Simulation summary

Na2Li2SnO4 (C2/m, no. 12) was studied in MACE-MPA-0 (machine-learned potential), where its wavenumber of the lowest-lying optical phonon at the Brillouin zone centre (negative if imaginary) equals 134.4 cm-1.

CaCo2SiGe (I4mm, no. 107) was studied in SevenNet-l3i5 (machine-learned potential) (remark: without LO-TO splitting), where its highest phonon wavenumber at q = 0 (without LO–TO splitting) equals 356 cm-1.

IrPtGeSi (Pmc21, no. 26) was studied in r2SCAN meta-GGA, where its density of states N(E) averaged over approximately EF ± 0.2 eV equals 0.132 states/eV per atom.

Rh5PtAu2Zn4 (I4/mmm, no. 139) was studied in DFT (PBEsol), where its atomic volume equals 14.0 Å3/atom.